compound; symmetry; method; result
Na3BO3 (trisodium orthoborate); P21/c, #14; r2SCAN; "avg. Bader charge (Na) 0.87 e; avg. Bader charge (B) 2.37 e; avg. Bader charge (O) -1.66 e"
Nd2O2S (neodymium oxysulphide); P-3m1, #164; r2SCAN; "avg. Bader charge (Nd) 2.11 e; avg. Bader charge (O) -1.41 e; avg. Bader charge (S) -1.40 e"